First-principles data

- amorphous gallium zinc oxide with an atomic Ga:Zn ratio of 1:1, metal with a share of the trapped electrons at interstitial H (charge -1; with two electrons trapped on metals): r2SCAN ΔSCF (remark: not checked against measurements; a learned potential made the glass; some sites may ionize in a larger cell; most sites include a lasting rearrangement of the glass) dispersion (1 s.d.) of gallium 2p core-level shifts among the 38 such sites occupied by gallium 0.26 eV, dispersion (1 s.d.) of zinc 2p core-level shifts among the 27 such sites occupied by zinc 0.37 eV
- amorphous Ga-Zn oxide (Ga:Zn = 1:5), nearest metal to an H on metal at an O vacancy holding one H (charge +1): LAK ΔSCF on r2SCAN geometries (remark: not checked against measurements; a learned potential made the glass; some sites include a lasting rearrangement of the glass) dispersion (1 s.d.) of gallium 2p core-level shifts among the 10 such sites occupied by gallium 0.33 eV, dispersion (1 s.d.) of zinc 2p core-level shifts among the 12 such sites occupied by zinc 0.27 eV
- amorphous In-Ga-Zn oxide (In:Ga:Zn = 1:3:6), nearest metal to an H on metal at interstitial H (charge -1): r2SCAN ΔSCF (remark: not checked against measurements; a learned potential made the glass; some sites include a lasting rearrangement of the glass; most sites probably have a lower form) dispersion (1 s.d.) of gallium 2p core-level shifts among the 8 such sites occupied by gallium 0.24 eV, dispersion (1 s.d.) of zinc 2p core-level shifts among the 23 such sites occupied by zinc 0.27 eV